DFT results

Q: What does harmonic transition-state theory on optB88-vdW//rev-vdW-DF2 give for MoO2Cl2(a) → MoO2Cl(a) + Cl(a) on the Mo(110) facet (remark: the same calculation in rev-vdW-DF2 missed its lab check on barriers; it probably has a faster way to split)?
A: The log10 of the forward rate constant in s⁻¹ (200 °C) is 7.7, the log10 of the forward rate constant in s⁻¹ (300 °C) is 8.5, the log10 of the forward rate constant in s⁻¹ (400 °C) is 9.1, the log10 of the backward rate constant in s⁻¹ (300 °C, per site at unit coverages) is 5.0 and the log10 of the reaction probability per collision from the gas (300 °C) is 0.0.

Q: What does harmonic transition-state theory on rev-vdW-DF2 give for the dissociation of adsorbed CH3CCH3 into adsorbed CH3CCH2 and H on the N/Ti-terminated TiN(100) surface (remark: this method missed its lab check on barriers)?
A: The log10 of the forward rate constant in s⁻¹ (200 °C) is 3.9, the log10 of the forward rate constant in s⁻¹ (300 °C) is 5.7, the log10 of the forward rate constant in s⁻¹ (400 °C) is 7.0 and the log10 of the backward rate constant in s⁻¹ (300 °C, per site at unit coverages) is 6.2.

Q: What does harmonic transition-state theory on RPBE//rev-vdW-DF2 give for the formation of cyclo[CCHCH2CH2CHCHCHCH]* and H* from cyclo[CCH2CHCHCHCH2CH2CH]* on the Si termination of IrSi(011) (lattice constants b < a < c)?
A: The log10 of the forward rate constant in s⁻¹ (200 °C) is 9.1, the log10 of the forward rate constant in s⁻¹ (300 °C) is 9.8, the log10 of the forward rate constant in s⁻¹ (400 °C) is 10.3 and the log10 of the backward rate constant in s⁻¹ (300 °C, per site at unit coverages) is 12.2.

Task: estimate the harmonic transition-state theory on optB88-vdW//rev-vdW-DF2 result for HCOOH(a) → COOH(a) + H(a) on the Rh(111) surface with a preadsorbed chlorine density of 6.0 atoms/nm² (slab cell with a surface area of 1.01 nm²) (remark: the same calculation in rev-vdW-DF2 missed its lab check on clean surfaces' barriers).
Answer: log10 of the forward rate constant in s⁻¹ (200 °C) 6.7, log10 of the forward rate constant in s⁻¹ (300 °C) 7.6, log10 of the forward rate constant in s⁻¹ (400 °C) 8.3 and log10 of the backward rate constant in s⁻¹ (300 °C, per site at unit coverages) 5.7

Task: estimate the harmonic transition-state theory on rev-vdW-DF2 result for the reaction AlHBr2* → AlBr2* + H* on Al-terminated Al3Ti(110) (remark: this method missed its lab check on barriers).
Answer: log10 of the forward rate constant in s⁻¹ (200 °C) 9.6, log10 of the forward rate constant in s⁻¹ (300 °C) 10.3, log10 of the forward rate constant in s⁻¹ (400 °C) 10.8, log10 of the backward rate constant in s⁻¹ (300 °C, per site at unit coverages) 10.2 and log10 of the reaction probability per collision from the gas (300 °C) 0.0

Task: estimate the harmonic transition-state theory on rev-vdW-DF2 result for NbF* + H* → Nb* + HF* on the silicon-terminated (10-12) surface of NbSi2 (remark: this method missed its lab check on barriers; only an estimate, as no saddle converged).
Answer: log10 of the forward rate constant in s⁻¹ (200 °C, per site at unit coverages) -11.7, log10 of the forward rate constant in s⁻¹ (300 °C, per site at unit coverages) -7.0 and log10 of the forward rate constant in s⁻¹ (400 °C, per site at unit coverages) -3.8

Q: What does harmonic transition-state theory on optB88-vdW//rev-vdW-DF2 give for dissociation of adsorbed Ru(CF3C(O)CC(CF3)O) into Ru* and CF3C(O)CC(CF3)O* on Ru(0001) (remark: the same calculation in rev-vdW-DF2 missed its lab check on barriers; the saddle has no imaginary mode on a rigid slab)?
A: The log10 of the forward rate constant in s⁻¹ (200 °C) is 7.3, the log10 of the forward rate constant in s⁻¹ (300 °C) is 8.3, the log10 of the forward rate constant in s⁻¹ (400 °C) is 9.1 and the log10 of the backward rate constant in s⁻¹ (300 °C, per site at unit coverages) is 8.7.

Task: estimate the harmonic transition-state theory on RPBE//rev-vdW-DF2 result for the AlH(CH3)2Br* fragmentation step giving AlH(CH3)Br* + CH3* on an Al3Sc(111) slab with an Al/Sc mixed termination (remark: only an estimate, as no saddle converged; further bonds break past the saddle).
Answer: log10 of the forward rate constant in s⁻¹ (200 °C) 0.6, log10 of the forward rate constant in s⁻¹ (300 °C) 2.6, log10 of the forward rate constant in s⁻¹ (400 °C) 4.0 and log10 of the backward rate constant in s⁻¹ (300 °C, per site at unit coverages) 3.6

Task: estimate the harmonic transition-state theory on rev-vdW-DF2 result for CHCCHC(ads) → 2 CHC(ads) on Ir(211) (remark: this method missed its lab check on barriers).
Answer: log10 of the forward rate constant in s⁻¹ (200 °C) -1.0, log10 of the forward rate constant in s⁻¹ (300 °C) 1.6, log10 of the forward rate constant in s⁻¹ (400 °C) 3.4 and log10 of the backward rate constant in s⁻¹ (300 °C, per site at unit coverages) -7.8

Q: What does harmonic transition-state theory on r2SCAN+rVV10//rev-vdW-DF2 give for the dissociation step H2(ad) → 2 H(ad) on tetragonal MoSi2(112) with Si termination and 9.7 × 10¹⁴ preadsorbed H atoms per cm² (slab cell with a surface area of 1.24 nm²) (remark: the same calculation in rev-vdW-DF2 missed its lab check on clean surfaces' barriers; the barrier may be too high, as the path starts above the reactants' lowest state; the surface itself rearranges; the layer rearranges into a higher form than its reference, and a lower one may exist; DFT didn't follow the whole path)?
A: The log10 of the forward rate constant in s⁻¹ (200 °C) is -4.3, the log10 of the forward rate constant in s⁻¹ (300 °C) is -1.8, the log10 of the forward rate constant in s⁻¹ (400 °C) is 0.0 and the log10 of the reaction probability per collision from the gas (300 °C, if the layer doesn't block it) is -13.2.

Task: estimate the harmonic transition-state theory on r2SCAN+rVV10//rev-vdW-DF2 result for the surface reaction SiHCH3* → SiCH3* + H* on the Si-terminated MnP-type RhSi(011) surface (axes b < a < c) (remark: the same calculation in rev-vdW-DF2 missed its lab check on barriers).
Answer: log10 of the forward rate constant in s⁻¹ (200 °C) 9.2, log10 of the forward rate constant in s⁻¹ (300 °C) 9.9, log10 of the forward rate constant in s⁻¹ (400 °C) 10.3 and log10 of the backward rate constant in s⁻¹ (300 °C, per site at unit coverages) 9.4

Task: estimate the harmonic transition-state theory on RPBE//rev-vdW-DF2 result for the reaction Ni(CH2CHCH2)(Cp)* + O* → Ni(cyclo[CCHCHCHCH])(CH2CHCH2)* + OH* on Ni(111) (remark: a lower minimum lies just before the saddle).
Answer: log10 of the forward rate constant in s⁻¹ (200 °C, per site at unit coverages) 3.7, log10 of the forward rate constant in s⁻¹ (300 °C, per site at unit coverages) 5.3 and log10 of the forward rate constant in s⁻¹ (400 °C, per site at unit coverages) 6.5

Q: What does harmonic transition-state theory on r2SCAN+rVV10//rev-vdW-DF2 give for the reaction AlH2(N(CH3)3)* → AlH(N(CH3)3)* + H* on Al-terminated θ-CuAl2(001) (remark: the same calculation in rev-vdW-DF2 missed its lab check on barriers; the surface itself rearranges)?
A: The log10 of the forward rate constant in s⁻¹ (200 °C) is 8.1, the log10 of the forward rate constant in s⁻¹ (300 °C) is 9.0, the log10 of the forward rate constant in s⁻¹ (400 °C) is 9.7 and the log10 of the backward rate constant in s⁻¹ (300 °C, per site at unit coverages) is 11.8.

Task: estimate the harmonic transition-state theory on RPBE//rev-vdW-DF2 result for the dissociation of adsorbed AlH2(CH2CHCH2) into adsorbed AlH(CH2CHCH2) and H on the Al/Rh-terminated RhAl(110) surface.
Answer: log10 of the forward rate constant in s⁻¹ (200 °C) 12.8, log10 of the forward rate constant in s⁻¹ (300 °C) 12.8, log10 of the forward rate constant in s⁻¹ (400 °C) 12.8, log10 of the backward rate constant in s⁻¹ (300 °C, per site at unit coverages) 12.0 and log10 of the reaction probability per collision from the gas (300 °C) 0.0

Q: What does harmonic transition-state theory on RPBE//rev-vdW-DF2 give for H elimination from adsorbed cyclo[CH2CH2CH2CHCH] to adsorbed cyclo[CH2CH2CHCHCH] plus adsorbed H on the Si-terminated CoSi2(111) surface (remark: the reactant is unbound in this method, so this means little)?
A: The log10 of the forward rate constant in s⁻¹ (200 °C) is 6.9, the log10 of the forward rate constant in s⁻¹ (300 °C) is 8.1 and the log10 of the forward rate constant in s⁻¹ (400 °C) is 8.9.

Task: estimate the harmonic transition-state theory on r2SCAN+rVV10//rev-vdW-DF2 result for the surface reaction H2* → 2 H* over the Si-terminated (110) plane of Mo3Si (remark: the same calculation in rev-vdW-DF2 missed its lab check on barriers).
Answer: log10 of the forward rate constant in s⁻¹ (200 °C) 11.1, log10 of the forward rate constant in s⁻¹ (300 °C) 11.4, log10 of the forward rate constant in s⁻¹ (400 °C) 11.6, log10 of the backward rate constant in s⁻¹ (300 °C, per site at unit coverages) 13.1 and log10 of the reaction probability per collision from the gas (300 °C) -0.4

Task: estimate the harmonic transition-state theory on RPBE//rev-vdW-DF2 result for the elementary step Al(CH3CH(CH2)CH3)F* → CH3CH(CH2)CH3* + AlF* over NiAl(110) (Al/Ni-terminated).
Answer: log10 of the forward rate constant in s⁻¹ (200 °C) 1.1, log10 of the forward rate constant in s⁻¹ (300 °C) 3.1, log10 of the forward rate constant in s⁻¹ (400 °C) 4.5 and log10 of the backward rate constant in s⁻¹ (300 °C, per site at unit coverages) 10.0

Q: What does harmonic transition-state theory on RPBE//rev-vdW-DF2 give for the reaction AlH2(EtCp)* → AlH(EtCp)* + H* on Al/Co-terminated CoAl(110)?
A: The log10 of the forward rate constant in s⁻¹ (200 °C) is 12.8, the log10 of the forward rate constant in s⁻¹ (300 °C) is 12.9, the log10 of the forward rate constant in s⁻¹ (400 °C) is 12.9, the log10 of the backward rate constant in s⁻¹ (300 °C, per site at unit coverages) is 13.0 and the log10 of the reaction probability per collision from the gas (300 °C) is 0.0.

Q: What does harmonic transition-state theory on r2SCAN+rVV10//rev-vdW-DF2 give for the reaction Ru(tmm)(CO)* → Ru(tmm)* + CO* on Al-terminated RuAl(100) (tmm: trimethylenemethane) (remark: the same calculation in rev-vdW-DF2 missed its lab check on barriers)?
A: The log10 of the forward rate constant in s⁻¹ (200 °C) is -3.9, the log10 of the forward rate constant in s⁻¹ (300 °C) is -1.0, the log10 of the forward rate constant in s⁻¹ (400 °C) is 1.1 and the log10 of the backward rate constant in s⁻¹ (300 °C, per site at unit coverages) is 11.3.

Q: What does harmonic transition-state theory on optB88-vdW//rev-vdW-DF2 give for the breakup of surface-bound SiH2OCH(CH3)2 into surface-bound SiHOCH(CH3)2 and H fragments on (021)-oriented, Si-terminated C49 TiSi2 (crystal axes chosen so that a < c < b) (remark: the same calculation in rev-vdW-DF2 missed its lab check on barriers)?
A: The log10 of the forward rate constant in s⁻¹ (200 °C) is 7.9, the log10 of the forward rate constant in s⁻¹ (300 °C) is 8.7 and the log10 of the forward rate constant in s⁻¹ (400 °C) is 9.4.

Task: estimate the harmonic transition-state theory on rev-vdW-DF2 result for the reaction Mo((CH3)3CN)2(N(CH3)2)(NH2)* → Mo((CH3)3CN)2(N(CH3)2)(NH)* + H* on Mo/N-terminated β-Mo2N(001) (remark: this method missed its lab check on barriers; the program warned about an electronic state).
Answer: log10 of the forward rate constant in s⁻¹ (200 °C) 0.0, log10 of the forward rate constant in s⁻¹ (300 °C) 2.3, log10 of the forward rate constant in s⁻¹ (400 °C) 4.0 and log10 of the backward rate constant in s⁻¹ (300 °C, per site at unit coverages) 2.4

Task: estimate the harmonic transition-state theory on rev-vdW-DF2 result for the reaction Ta(NH3)Cl4* → Ta(NH2)Cl4* + H* on N-terminated ε-TaN(10-11) (remark: this method missed its lab check on barriers).
Answer: log10 of the forward rate constant in s⁻¹ (200 °C) 2.9, log10 of the forward rate constant in s⁻¹ (300 °C) 4.6 and log10 of the forward rate constant in s⁻¹ (400 °C) 5.9

Q: What does harmonic transition-state theory on RPBE//rev-vdW-DF2 give for the reaction Al(CH3CH(CH2)CH3)3Cl* → Al(CH3CH(CH2)CH3)3* + Cl* on Al/Ir-terminated IrAl(110) (remark: a bond is so stretched that an adsorbate may be little more than its pieces; the barrier may be far too high, as the path may not begin at the reactant's lowest pose; only an estimate, as no saddle converged)?
A: The log10 of the forward rate constant in s⁻¹ (200 °C) is 0.1, the log10 of the forward rate constant in s⁻¹ (300 °C) is 2.1 and the log10 of the forward rate constant in s⁻¹ (400 °C) is 3.5.

Q: What does harmonic transition-state theory on RPBE//rev-vdW-DF2 give for the reaction Al(CH3CH(CH2)CH3)2* + TiCpCl3* → Al(CH3CH(CH2)CH3)2Cl* + TiCpCl2* on Al-terminated γ-TiAl(110) (remark: may include the slab's own magnetism; only an estimate, as no saddle converged)?
A: The log10 of the forward rate constant in s⁻¹ (200 °C, per site at unit coverages) is 1.6, the log10 of the forward rate constant in s⁻¹ (300 °C, per site at unit coverages) is 3.3, the log10 of the forward rate constant in s⁻¹ (400 °C, per site at unit coverages) is 4.5 and the log10 of the backward rate constant in s⁻¹ (300 °C, per site at unit coverages) is 1.1.